Simulation summary

1. gas-phase reaction e + CH₂FCF₃ → CH₂F⁺ + CF₃ + 2e, parent molecule: 1,1,1,2-tetrafluoroethane: CCSD(T)//ωB97X-D3(BJ) thermochemical threshold at 0 K 13.17 eV
2. c-BN, substitutional La impurity at the B site: r2SCAN with HSE06 band edges (remark: not converged with the cell's size; such peaks were too low in GaN) free-to-bound emission peak (radiative electron capture, initial q = +1) 3.89 eV
3. amorphous InGaZnO₄ quenched at 270 K/ps, In atom (neighbours O at 2.07, 2.11, 2.11, 2.14 and 2.21 Å; nearest metal Ga at 3.08 Å), defect-free, quenched sample 7: LAK ΔSCF on r2SCAN geometries (remark: not checked against measurements; a learned potential made the glass) In 3d chemical shift in binding energy, referenced to the average of all In sites in the defect-free film 0.11 eV
4. loss of one N(CH₃)₂ ligand from Al(N(CH₃)₂)3Cl* to form Al(N(CH₃)₂)2Cl* + N(CH₃)₂* on the aluminum/cobalt-terminated CoAl(110) facet: harmonic transition-state theory on optB88-vdW//rev-vdW-DF2 (remark: the same calculation in rev-vdW-DF2 missed its lab check on barriers; the program warned about an electronic state) decadic logarithm of the forward rate coefficient in s⁻¹ at 200 °C 7.1, decadic logarithm of the forward rate coefficient in s⁻¹ at 300 °C 8.0, decadic logarithm of the forward rate coefficient in s⁻¹ at 400 °C 8.6, log10 of the reverse rate coefficient in s⁻¹ per surface site at 300 °C, for unit coverages of the reacting species 0.9
5. an isolated pair of neutral Rb and Nb atoms, lowest electronic state found, head-on collision, by centre-of-mass energy: scalar-relativistic r2SCAN (remark: not checked against measurements) minimum internuclear distance at a collision energy of 1000 eV 0.642 Å, minimum internuclear distance at a collision energy of 3000 eV 0.4612 Å
6. alpha-SnO (P4/nmm), interstitial Ar: DD-RSH-CAM shortest Ar–O separation, defect charge 0 2.71 Å
7. (011) twin in C54-type TiSi₂, with a the shortest axis and c the longest: GGA-PBEsol (remark: not checked against measurements) grain-boundary energy, γ_GB 0.376 J/m2
8. wurtzite AlN co-doped with Mg (4.17% of cation sites) and V (2.08% of cation sites), stress-free, one quasi-random Al45Mg2VN48 cell: r²SCAN longitudinal acoustic velocity along c (open circuit) 10.85 km/s
9. Cu self-diffusion along the coincidence interface of Cu(111) with Al-terminated wurtzite AlN(0001), matched at 13:9 surface cells, rotated by 13.9°, AlN strained by -2.2% and -2.2%: RPBE (remark: the same calculation in r2SCAN missed its lab check; an idealized interface) [1̄01] diffusion activation energy, migration plus any defect formation 1.61 eV, [12̄1] diffusion activation energy, migration plus any defect formation 1.61 eV, minimum activation energy over directions, referenced to bulk diffusion -0.09 eV
10. P42/nmc tetragonal Hf₀.₅Zr₀.₅O₂, Y on 6.25% of cation sites, compensating O vacancies on 1.56% of O sites, clamped to the polar phase's (001) plane at -2% biaxial strain, in its own lowest orientation, one quasi-random Hf15Zr15Y2O63 cell: GGA-PBEsol (remark: the same calculation in r2SCAN+rVV10 missed its lab check) ε_r^S (static, mean) 38.5, strain-clamped static relative permittivity normal to the film, fourfold axis perpendicular to the film normal 47.3, minimum principal static dielectric constant (clamped, constant strain) 22.2, middle principal static relative permittivity at fixed strain 44.3, largest eigenvalue of the static dielectric tensor at fixed strain 49.1
11. monoclinic ZrO₂, substitutional Si impurity at the Zr site, net spin 1 μB at charge -1 and 0 μB at charge -2: HSE (remark: such energies were too low in their lab check) vertical electron photoionization energy of the defect in charge state -2 1.62 eV
12. a-Si₂N₂O with mixed termination (1.7 NH₂ + 3.4 OH + 3.4 NH per nm²), reaction O-H* + Si3H8 → O-SiH(SiH3)2* + H2, 1.18 nm² cell: rev-vdW-DF2//r2SCAN+rVV10 (remark: not checked against measurements; its edge-sharing tetrahedra may be unusually reactive; one patch of a glass that a learned potential made; the slab has a lower form) ΔE, separated reactants → adsorbed products -0.95 eV, ΔE_rxn (separated reactants → separated products) -0.99 eV
13. LaRh₃Ga₂ (No. 191), r2SCAN structure: LAK Sharvin conductance per unit area through the (0001) plane 1.03 ×10¹⁵ S/m², Sharvin conductance per unit area through the (101̄0) plane 0.383 ×10¹⁵ S/m², Sharvin conductance per unit area through the (112̄0) plane 0.379 ×10¹⁵ S/m², Sharvin conductance per unit area through the (101̄1) plane 0.895 ×10¹⁵ S/m²
14. substitutional V on the Mo site in freestanding monolayer 2H-MoS₂: r2SCAN+rVV10 thermodynamically stable charge state with the Fermi level at mid-gap -1 e
15. ordered Ga₀.₁₂₅Al₀.₈₇₅N (No. 8), substitutional Be impurity at the Al site, an ordered alloy, on the 4b site with 4 N neighbours at a mean 1.89 Å: r²SCAN beryllium Bader net charge at a total defect charge of -1 1.73 e
16. interstitial B in a stack of orthorhombic Hf0.5Zr0.5O2 between TiN(111) electrodes with 5.6 more O per nm², 1.6 Å from the electrode's outer plane at interface 1, 6.3×10¹³ per cm²: HSE (remark: one site in one model; the defect moves or rebonds away from this site; run without spin; not checked against measurements) formation energy at the electrode's Fermi level (against α-rhombohedral B) 0.83 eV
17. clean Cu(111) single-crystal surface, ordered monolayer of the carboxylic acid C13H10O2 (R-COOH → RCOO* + ½ H2, R = biphenyl-4-yl), 3.64 molecules per nm², 1 per cell: rev-vdW-DF2 (remark: this kind of calculation missed its lab check; such tilts were far too large) chain tilt θ_t away from the perpendicular to the surface 36 degrees
18. a free-standing (210) film of 5 cation layers cut from antipolar orthorhombic (Pbca) HfO2, indexed on a 10.0 × 5.2 × 5.0 Å cell, bare: r2SCAN+rVV10 (remark: not checked against measurements; the k-mesh can miss a band edge) electron affinity (E_vac − bulk E_C), higher-E_vac face 1.57 eV, bulk-based EA of the surface with the lower E_vac 1.48 eV
19. W adatom on freestanding h-BN monolayer with one B vacancy and 3 O substituents on its rim: r2SCAN+rVV10 (remark: this method missed its lab check; the top is a crossing of two electronic states) penetration transition-state energy vs. free atom 1.86 eV, energy at the through-sheet saddle point with respect to bulk tungsten 10.22 eV, transition-state energy for passing through the sheet, relative to an adatom on the pristine sheet 2.20 eV
20. gaseous MoCpH2⁺, triplet, rearranged, cation of: (cyclopentadienyl)dihydridomolybdenum: ωB97X-D3(BJ) charge on the Mo atom from Hirshfeld population analysis (HPA) 0.67 e, net Hirshfeld spin population at the Mo site 1.83
21. aqueous reaction SiF₃-NHSiH₃ + F⁻ + NH₄⁺ (Si–N cleavage, silicon nitride cluster model), 3 further explicit waters, etchant at 1 mol/L, its parts already together, associative path: ωB97M-V/SMD//B3LYP-D4 (remark: this method missed its lab check) ΔG_RC relative to isolated reactants (T = 25 °C) 17.5 kJ/mol, ΔG‡(TS1) vs. separated reactants (Si–F formation, 25 °C) 18.1 kJ/mol, Gibbs free energy of the first intermediate (adduct) relative to the separated reactants at 25 °C -34.1 kJ/mol, free energy of intermediate 2 (an adduct) with respect to the isolated reactants at 25 °C 2.0 kJ/mol, G_rel of the 3rd TS (H transfer, T = 25 °C, zero at separated reactants) 3.2 kJ/mol, G(INT3, adduct) − G(separated reactants) at 25 °C -30.0 kJ/mol
22. SiOCH, modeled as methylated amorphous SiO₂ with 2.8 Si-CH₃ and 1.4 OH per nm², full inhibitor layer of trimethoxy(propyl)silane (bound by Si(nPr)(OMe)3 + H* → SiC5H13O2* + CH4O), 1.45 nm² cell, 0.7 molecules per nm²: r2SCAN+rVV10 (remark: another form might fill its gaps; one patch of a glass that a learned potential made; the slab may have a lower form; this layer may not form) slab E_HOMO (vacuum level = 0) -6.77 eV, E_LUMO of the slab relative to E_vac -1.23 eV
23. polar orthorhombic (Pca2_1) ZrO₂, Gd on 6.25% of cation sites, Ce on 3.12% of cation sites, compensating O vacancies on 1.56% of O sites, stress-free, one quasi-random Zr29Gd2CeO63 cell, lowest unconstrained path found for polarization reversal in 32 formula units: HSE06 on r2SCAN+rVV10 geometries (remark: not checked against measurements) polarization reversal barrier 25.2 meV per formula unit
24. Mo/N-terminated β-Mo₂N(001) with an adsorbed layer of NH, 1.08 nm² cell: r2SCAN+rVV10//rev-vdW-DF2 (remark: not checked against measurements; the surface itself rearranges) E_form per adsorbate (mean, 9.3 nm⁻², reference states NH₃(g), H₂(g)) -0.08 eV, E_form per adsorbate (mean, 11.1 nm⁻², reference states NH₃(g), H₂(g)) 0.07 eV
25. magnesium-doped HfO₂ in the polar Pca2_1 phase, Mg on 3.12% of cation sites with compensating V_O on 1.56% of O sites, (111) film at -1% biaxial strain, one quasi-random Hf31MgO63 cell: r2SCAN+rVV10 (remark: not checked against measurements) cell length a 5.201 Å, lattice constant b 5.003 Å, unit-cell parameter c 5.036 Å
26. interstitial N₂ in amorphous Ga-Zn-O (Ga:Zn = 2:1), at a site beside a void where it rests at charge 0 as an N2 molecule, with N bonded to no metal, and N bonded to no metal, Fermi level at the conduction band minimum, against N2 gas: r²SCAN (remark: a learned potential made the glass; not checked against measurements; without dispersion; one site in one model) E_form, charge state 0 0.22 eV
27. amorphous In-Ga oxide (In:Ga = 3:1), O atom (bonded to 3 In at 2.00 to 2.10 Å), defect-free, quenched sample 2: LAK on r2SCAN geometries (remark: such values missed their lab check; a learned potential made the glass) ¹⁷O quadrupole coupling C_Q (eQV_zz/h) 4.19 MHz
28. neutral Ni atom interacting with a neutral Xe atom in vacuum, lowest electronic state found, head-on collision, by centre-of-mass energy: scalar-relativistic Hartree-Fock (remark: not checked against measurements) minimum internuclear distance at a collision energy of 1 eV 2.771 Å, minimum internuclear distance at a collision energy of 3 eV 2.251 Å, minimum internuclear distance at a collision energy of 10 eV 1.742 Å, minimum internuclear distance at a collision energy of 30 eV 1.410 Å, minimum internuclear distance at a collision energy of 100 eV 1.109 Å, minimum internuclear distance at a collision energy of 300 eV 0.876 Å
29. SiHFBr⁺ + I + 2e⁻ channel in electron ionization of gaseous SiHFBrI: r2SCAN-D4//ωB97X-D3(BJ) (remark: not checked against measurements) thermochemical threshold at 0 K 11.18 eV
30. uncovered (111) face of iridium, N atom (in C2H6NSi; bonded to 2 C and Si) of reacted SiH3(NMe2) (split into C2H6NSi (on Ir) and 3 × H (on Ir)), coverage 0.98 per nm²: r2SCAN ΔSCF on r2SCAN+rVV10 geometries (remark: not checked against measurements; other products may be lower) core-level N 1s binding-energy shift (relative to N bonded to 2 C and Si in gaseous SiH3(NMe2), after adding the adsorbate-free surface's work function) -0.19 eV, initial-state part of the N 1s shift (relative to N bonded to 2 C and Si in gaseous SiH3(NMe2), after adding the adsorbate-free surface's work function) 2.03 eV, final-state (screening) part of the N 1s shift (relative to N bonded to 2 C and Si in gaseous SiH3(NMe2), after adding the adsorbate-free surface's work function) -2.22 eV
31. adsorbed Si₃H₈ + adsorbed Cl → adsorbed SiH₃SiH₂SiH₂ + adsorbed HCl on Ru/Si-terminated CsCl-type RuSi(110): r2SCAN+rVV10//rev-vdW-DF2 (remark: the same calculation in rev-vdW-DF2 missed its lab check; an adsorbate has partly split) activation barrier with respect to the separately adsorbed reactants 1.08 eV
32. electron-attachment-induced fragmentation of vapor-phase SO₃ into SO₂⁻ and neutral O: CCSD(T)//ωB97X-D3(BJ) (remark: not checked against measurements) thermochemical threshold at 0 K 2.32 eV